rev-vdW-DF2 gives the elementary step NbF$_5$(ads) + H(ads) → NbF$_4$(ads) + HF(ads) on Si-terminated NbSi$_2$(10$\bar{1}$2) at a precoverage of 9.8 H nm⁻² (lateral cell area: 1.53 nm²) (remark: the surface itself rearranges; the layer rearranges into a higher form than its reference, and a lower one may exist; the barrier may be too low, as DFT didn't follow the whole path; DFT didn't follow the whole path) a Nb-F distance in the transition state (breaking bond) of 2.19 Å, a F-H distance in the transition state (forming bond) of 1.17 Å, a magnitude of the transition state's imaginary frequency (rigid slab) of 877 cm-1, a net Bader charge on the adsorbate in the transition state of -0.17 e and a zero-point correction to the forward barrier of -0.10 eV.